| formula | system | method | remark | zinc-67 quadrupolar coupling C_Q [MHz] |
|---|---|---|---|---|
| low-density non-crystalline InGaZnO4 (mass density 4.75 g/cm³) | Zn atom (bonded to 4 O at 1.94 to 2.04 Å), undefected host, quenched structure no. 7 | HSE06 on r²SCAN geometries | such values missed their lab check; a learned potential made the glass | 16.2 |